DFT results

With r2SCAN+D3(BJ), we obtain for a neutral Cu interstitial in trigonal Te (space group P3221) (27-atom cell, from the pure elements) (remark: doubtful: it includes the strain energy of another functional's geometry) an E_f of 1.06 eV. With PBEsol, we obtain for face-centered cubic Au (110) (thickness t = 8.7 Å) a density of states within about 0.2 eV of the Fermi energy of 0.322 states/eV per atom.